First-principles data

crystal, space group, theory, result
Mn2RhSc3Si3, Amm2, DFT-r2SCAN, mean Bader charge (Sc) 1.55 e; mean Bader charge (Mn) 0.22 e; mean Bader charge (Rh) -1.23 e; mean Bader charge (Si) -1.28 e
RbSeO3F, Pnma, DFT-r2SCAN, distance to the next valence band 0.00 eV
NiPt4V, C2/m, DFT-r2SCAN, "electrons per atom (filled shells, V 3d) 3.8; band centre from the Fermi level (filled shells, V 3d) -2.33 eV; electrons per atom (filled shells, Ni 3d) 8.7; band centre from the Fermi level (filled shells, Ni 3d) -2.00 eV; electrons per atom (filled shells, Pt 5d) 8.9; band centre from the Fermi level (filled shells, Pt 5d) -3.72 eV"
Pd4Si12Sr, Im-3, DFT-r2SCAN, absorption of a small sphere in water (400 to 700 nm) 14 μm²/μm³; absorption of a small sphere in water (700 to 1350 nm) 5.2 μm²/μm³
CaSeO4·2H2O, C2/c, r²SCAN+rVV10, hole mass (at 7° from the normal to the bc plane) 3.2 m_e; hole mass (at 7° from c) 19 m_e
Nd2MgNi2, P4/mbm, DFT-r2SCAN, permittivity at 633 nm (ε1) -5.6; permittivity at 633 nm (ε2) 22
CuIrZr4, P4/mmm, DFT-r2SCAN, states at Fermi level with spin-orbit coupling 0.60 per eV per atom; cohesive energy with spin-orbit coupling 5.81 eV/atom
AlZn3, P4/mmm, DFT-r2SCAN, permittivity at 633 nm (ε1) -25; permittivity at 633 nm (ε2) 11
O6PuScSr, P-31c, r²SCAN+U, quadrupole coupling size (Sc) 10.1 MHz; highest NQR line (Sc) 2.17 MHz; field gradient Vzz (O) 4.86 ×10²¹ V/m²; field gradient's asymmetry (O) 0.09; quadrupole coupling size (O) 3.01 MHz; highest NQR line (O) 0.901 MHz
MnNaNiSe3, P21/m, DFT-r2SCAN, magnetisation 0.21 T; spin polarisation at Fermi level 64 %
AgAl4, Immm, DFT-r2SCAN, interband ε2 (0.5 eV) 105; interband ε2 (0.75 eV) 69; interband ε2 (1 eV) 44; interband ε2 (1.25 eV) 26; interband ε2 (1.5 eV) 21; interband ε2 (2 eV) 26
BaH6LaMn, F-43m, DFT-HSE06, calculated band gap 1.70 eV